[PBE0-D3(BJ)] gas-phase reaction HfCl3(NEtMe) → HfCl3(NHMe) + C2H4 (remark: not checked against measurements): activation enthalpy at 298 K (one step) = 318.0 kJ/mol, activation entropy at 298 K and 1 bar (one step) = 1 J/(mol K)
[CCSD(T)//PBE0-D3(BJ)] gas-phase reaction SeH(NEt2) → Se + HNEt2 (remark: not checked against measurements; the products need a change of spin): activation enthalpy at 298 K (one step) = 132.1 kJ/mol
[ωB97M(2)//PBE0-D3(BJ)] gas-phase reaction WCl6 + H2 → WHCl5 + HCl (remark: not checked against measurements): activation enthalpy at 298 K (one step, from separated reactants) = 123.7 kJ/mol
[PBE0-D3(BJ)] the gas-phase reaction Sn(iPr)(NMe2)3 + H2O → Sn(NMe2)3(OH) + C3H8 (remark: not checked against measurements; the barrier from the reactants' complex may be much higher): activation enthalpy at 298 K (one step, from separated reactants) = 131.5 kJ/mol, activation entropy at 298 K and 1 bar (one step, from separated reactants) = -153 J/(mol K)
[PBE0-D3(BJ)] gas-phase reaction Sn(OMe)4 + H2S → Sn(OMe)3(SH) + MeOH (remark: not checked against measurements; the reactants first form a complex; the barrier from the reactants' complex may be much higher): activation enthalpy at 298 K (one step, from separated reactants) = -16.7 kJ/mol, activation entropy at 298 K and 1 bar (one step, from separated reactants) = -163 J/(mol K)
[PBE0-D3(BJ)//ωB97X-D3(BJ)] the gas-phase oxidative addition Rh(CH2CHCH2)(CO)2 + HI → RhH(CH2CHCH2)I(CO)2 (remark: the same calculation in ωB97M-V missed its lab check on activation energies; part of the path wasn't followed, so the barrier may be higher): activation enthalpy at 298 K (from separated reactants, singlet path) = -12.5 kJ/mol
[ωB97M-V//PBE0-D3(BJ)] gas-phase reaction GeCl3(O2CH) → GeHCl3 + CO2 (remark: not checked against measurements): activation enthalpy at 298 K (one step) = 207.1 kJ/mol, Gibbs energy of activation at 298 K and 1 bar (one step) = 208 kJ/mol, Gibbs energy of activation at 500 K and 1 bar (one step) = 209 kJ/mol, Gibbs energy of activation at 700 K and 1 bar (one step) = 211 kJ/mol
[ωB97M-V//PBE0-D3(BJ)] gas-phase reaction W(NEtMe)5 → W(NHMe)(NEtMe)4 + C2H4 (remark: not checked against measurements): activation enthalpy at 298 K (one step) = 234.9 kJ/mol, Gibbs energy of activation at 298 K and 1 bar (one step) = 236 kJ/mol, Gibbs energy of activation at 500 K and 1 bar (one step) = 237 kJ/mol, Gibbs energy of activation at 700 K and 1 bar (one step) = 237 kJ/mol